Calculated properties

RhFeMg (space group P4/nmm, tetragonal) was studied in r²SCAN, where its mean Bader basin volume (Mg) equals 7.5 Å³, its mean Bader basin volume (Fe) equals 11.4 Å³ and its mean Bader basin volume (Rh) equals 26.2 Å³.